DFT results

With DD-PBE0 + transition-state theory with r2SCAN prefactors, we obtain for H_i in a-In-Sn-O (In:Sn = 9:1) (mean over samples) (remark: a learned potential made the glass; the activation energy is too high, to judge by measurements on In-Ga-Zn oxides) a log10 of the defect's diffusivity in cm²/s (at 100 °C, Fermi level at the conduction band minimum, with trapping at charge -1) of -17.3, a log10 of the defect's diffusivity in cm²/s (at 200 °C, Fermi level at the conduction band minimum, with trapping at charge -1) of -14.0, a log10 of the defect's diffusivity in cm²/s (at 300 °C, Fermi level at the conduction band minimum, with trapping at charge -1) of -11.8 and a log10 of the defect's diffusivity in cm²/s (at 400 °C, Fermi level at the conduction band minimum, with trapping at charge -1) of -10.3.
With HISS + transition-state theory with r2SCAN prefactors, we obtain for H interstitial in amorphous In-Ga-Zn-O (In:Ga:Zn = 3:2:1) (174-atom sample no. 1) (remark: a learned potential made the glass; the activation energy is too high, to judge by measurements) a log10 of the defect's diffusivity in cm²/s (charge +1, at 100 °C) of -18.8, a log10 of the defect's diffusivity in cm²/s (charge +1, at 200 °C) of -15.3, a log10 of the defect's diffusivity in cm²/s (charge +1, at 300 °C) of -13.0 and a log10 of the defect's diffusivity in cm²/s (charge +1, at 400 °C) of -11.4.